stannite Cu2HgSnS4 by HSE06 + SOC → intrinsic thermopower at 600 K with a scattering rate proportional to the density of states -580 μV/K, intrinsic thermopower at 900 K with a scattering rate proportional to the density of states -377 μV/K
Hf2SeS3 in P-3m1 by r²SCAN + SOC (remark: The undoped crystal's own electrons and holes change the coefficient by 10 μV/K or more up to 10¹⁸ per cm³ at 900 K, and the second set's often at heavier doping and lower temperature too. Those values hang on the gap, and on giving electrons and holes the same relaxation time. r2SCAN usually makes a gap too narrow. HSE06 gives these bands a gap of 1.44 eV) → intrinsic Saa(600 K) -259 μV/K, intrinsic Saa(900 K) -157 μV/K, intrinsic c-axis thermopower at 600 K 694 μV/K, intrinsic c-axis thermopower at 900 K 551 μV/K
Ag5ScF8 in C2, No. 5, p-type transport by HSE06 + SOC (remark: The holes are so heavy that they may hop rather than move in bands, which the calculation assumes) → thermoelectric power (TEP) at 300 K with doping of 1e+18 per cubic centimetre 751 μV/K, thermoelectric power (TEP) at 300 K with doping of 1e+19 per cubic centimetre 552 μV/K, thermoelectric power (TEP) at 300 K with doping of 1e+20 per cubic centimetre 355 μV/K, thermoelectric power (TEP) at 300 K with doping of 1e+21 per cubic centimetre 161 μV/K
vanadium dioxide (VO2) in Pmma, No. 51, V 2p3/2 by HSE06 → core-level binding energy referenced to the VBM 513.01 eV
pyrochlore samarium stannate by HSE06 → high-frequency dielectric constant 3.92, index of refraction (n) 1.98, n_max − n_min 0.000, below-bandgap Fresnel reflectance 0.108, electronic polarisability 17.2 Å³ per formula unit
Zr3Pd4Bi4 in I-42m, No. 121 by HSE06 + SOC → equilibrium electron-hole pair density of the undoped crystal at 300 K 4.2e+14 cm⁻³, equilibrium electron-hole pair density of the undoped crystal at 600 K 2.8e+17 cm⁻³, equilibrium electron-hole pair density of the undoped crystal at 900 K 3.8e+18 cm⁻³
lithium chromate(V) (Li3CrO4) in P212121, No. 19 by r²SCAN+U (remark: without LO-TO splitting) → maximum zone-center phonon frequency (no LO-TO splitting) 918 1/cm
BaGeAs2 in I-42d, at 300 K by r²SCAN+rVV10 → lattice thermal conductivity κL of an individual 100 nm crystallite along the a axis 0.80 W/m-K, lattice contribution to the thermal conductivity along b within one grain of size 100 nm 0.80 W/m-K, intragrain lattice thermal conductivity along c for a grain size of 100 nm 0.47 W/m-K